| formula | symmetry | system | functional | remark | substitution energy [eV] |
|---|---|---|---|---|---|
| GaMnGe | No. 129 | Na at the Ge position (Na<sub>Ge</sub>), on 1 of 8 sublattice sites | r²SCAN | - | 1.5 |
| Ag2Cu3In | P3m1 | Mg substituting for Ag (site 3 of 4), 1 in 16 | GGA-PBEsol | - | -0.6 |
| NiCoHfSi<sub>3</sub> | No. 160 | Pt at the Ni position (Pt<sub>Ni</sub>), on 1 of 4 sublattice sites | AM05 | doubtful: it includes the strain energy of another functional's geometry | -0.6 |
| Pt<sub>2</sub>Si<sub>3</sub> | No. 194 | Cd at the Pt position (Cd<sub>Pt</sub>), on 1 of 12 sublattice sites | OFR2 | doubtful: it includes the strain energy of another functional's geometry | 3.1 |
| CoPtO4 | I41md | Cu substituting for Co, 1 in 4 | r²SCAN | - | 2.1 |
| ZnCd<sub>5</sub>S<sub>4</sub>Se<sub>2</sub> | No. 25 | Al at the Cd position (Al<sub>Cd</sub>) (next to 2 S and 2 Se), on 1 of 20 sublattice sites | HSE | - | 0.3 |
| scrutinyite (PbO<sub>2</sub>) | - | In at the Pb position (In<sub>Pb</sub>), on 1 of 8 sublattice sites | MACE-MPA-0 (machine-learned potential) | - | -0.8 |
| monoclinic Ga<sub>2</sub>S<sub>3</sub> | No. 9 | Cd at the Ga position (Cd<sub>Ga</sub>) (site 2 of 2), on 1 of 12 sublattice sites | r²SCAN | - | 1.4 |